Ta₀.₅V₀.₅B (Cmcm, No. 63), random substitutional alloy | r²SCAN | cell volume per atom: 10 Å3/atom